First-principles data

formula & space group & functional & remark & energy relative to the composition-weighted average of WV3Se8 and WMo3Se8 in their Cm forms [meV atom⁻¹] \\
\hline
WVMo2Se8 & Cm & r²SCAN+D3(BJ) & doubtful: it includes the strain energy of another functional's geometry & 15.95 \\